the CH3CH2OH* → CH2CH2OH* + H* step on the (0001) facet of Ru precovered with 1.3 DMPD per nm² (1.59 nm² cell, dmpd: 2,4-dimethylpentadienyl) was studied in rev-vdW-DF2 (remark: this method missed its lab check on clean surfaces' barriers; any barrier to entering the layer is left out), where its ETS relative to the gas-phase reactant equals -0.05 eV.

Within RPBE//rev-vdW-DF2, bond cleavage in H2O2* to yield OOH* and H* on Mo(110) with an acetylacetonate adlayer of 2.3 ligands nm⁻² (1.75 nm² cell, acac: acetylacetonate) (remark: the layer has a lower arrangement that the search missed; only an estimate, as no saddle converged; a reactant or product has no intact minimum) is found to have an ETS relative to the gas-phase reactant of 0.43 eV.

Within RPBE//rev-vdW-DF2, the loss of one H atom from adsorbed Ir(CH2CHCH2)3 to the Ir(211) surface, leaving Ir(CH2CHCH2)2(CH2CCH2)* and H*, at a NH precoverage of 7.7 per nm² (simulation cell of 1.82 nm² in the surface plane) is found to have an ETS relative to the gas-phase reactant of 2.61 eV and a change in transition-state energy from the clean surface, with both energies relative to the gas of 4.00 eV.

Within rev-vdW-DF2, the reaction H2O2* → 2 OH* on Rh(111) precovered with 6.0 Cl per nm² (1.01 nm² cell) (remark: this method missed its lab check on clean surfaces' barriers; the saddle has no imaginary mode on a rigid slab; any barrier to entering the layer is left out; the saddle is mainly another motion than the bond's breaking) is found to have an ETS relative to the gas-phase reactant of -0.56 eV.